First-principles data

Within r²SCAN, defect complex of C_O and F near the interface of amorphous HfO2 on amorphous InGaZnO4 (3.1 Å into the amorphous InGaZnO4 from interface 1) (remark: one site in one model; includes a wider rearrangement of the stack; an unsure charge correction; not checked against measurements) is found to have a F binding energy relative to interstitial F 5.0 Å into a-InGaZnO4, positive if bound, EF at the VBM of a-InGaZnO4 of 0.78 eV, a F dissociation energy to interstitial F 5.0 Å into a-InGaZnO4, EF at mid-gap of a-InGaZnO4 of 0.78 eV and an Eb(F) referenced to F interstitial 5.0 Å inside a-InGaZnO4, bound > 0, EF = EC of a-InGaZnO4 of 0.78 eV.